Simulation summary

| Compound | Space group | Case | Functional | Remark | Result |
|---|---|---|---|---|---|
| NaNiO2 | C2/c | - | r2SCAN+U | the magnetic order is undecided | magnetic moment 0.25 μB/atom |
| Lu4In2O9 | C2/m | - | HSE06 | - | calculated direct band gap 4.32 eV; density ρ 9.13 g/cm^3 |
| Sc2ZrCl4 | P21/m | - | r²SCAN | - | energy above the convex hull of competing phases 9 meV per atom |
| Sr2CrRuO6 | R-3 | double counting: following, kelvin: 600 | PBEsol+DMFT at 600 K | - | share of the density of states projected onto magnetic ions at the poorer edge of that gap 43 % |
| monoclinic Sr$_{3}$MoO$_{6}$ | P2$_{1}$/c, No. 14 | - | PBEsol | - | density ρ 5.23 g/cm^3 |
| hexagonal Rh$_{2}$HfSi | P6$_{3}$/mmc, No. 194 | - | PBE | - | incompressibility 194 GPa |
| monoclinic CaSc$_{2}$F$_{8}$ | C2/m, No. 12 | - | r²SCAN | - | ΔH$_{f}$ -4.21 eV/atom |
| cubic MnFeCo$_{2}$ | Fm$\bar{3}$m, No. 225 | - | PBE | - | average volume per atom 11.7 Å³ per atom |
| orthorhombic Fe$_{3}$O$_{4}$ | Cmc2$_{1}$, No. 36 | - | r2SCAN+U | - | calculated direct band gap 1.08 eV |
| Ba2La2Co4O11 | Cmmm | - | r2SCAN+U | - | maximum on-site magnetic moment 2.60 μ_B; saturation magnetization 0.00 T; absolute DOS spin polarization at E$_{F}$ 0.0 %; lowest energy among non-FM spin configurations, referenced to FM -59 meV per magnetic atom |
| KRuO3 | R-3 | - | HSE06 | - | calculated direct band gap 2.20 eV; density ρ 4.30 g/cm^3 |
| YCu4In | F-43m | - | PBE | - | average volume per atom 15.9 Å³ per atom |
| monoclinic Ac$_{3}$BiSe$_{3}$ | C2, No. 5 | - | r2SCAN+rVV10 | - | average volume per atom 31.4 Å³ per atom |
| rhombohedral YbScS$_{2}$ | R$\bar{3}$m, No. 166 | - | r²SCAN | - | ΔH$_{f}$ -2.29 eV/atom |
| cubic Rb$_{2}$AgIrBr$_{6}$ | Fm$\bar{3}$m, No. 225 | - | HSE06, on r2SCAN's cells | - | pressure coefficient of the HSE06 band gap 1.9 meV per GPa |
| monoclinic Fe$_{3}$P$_{4}$Se$_{2}$ | P2$_{1}$/c, No. 14 | - | HSE06 | - | calculated band-gap energy 1.85 eV |